Simulation summary

bare TiN(100) versus amorphous SiO2 with 4.1 OH per nm², initial uptake of bis(cyclopentadienyl)ruthenium after the inhibitor aniline (100 Pa; a full layer wherever it stays), precursor at 10 Pa / transition-state theory on r2SCAN+rVV10 (no better than guessing on published processes) (remark: this method missed its lab check on sticking probabilities; first steps on ideal surfaces, not a film's selectivity; one patch of a glass that a learned potential made; the slab has a lower form; this approach missed its lab check on selectivity; uptake on TiN(100) may be too low) / log10 of the uptake rate on TiN(100) over that on SiO2 (150 °C): -23.9 / log10 of the uptake rate on TiN(100) over that on SiO2 (250 °C): -20.1 / log10 of the uptake rate on TiN(100) over that on SiO2 (350 °C): -17.5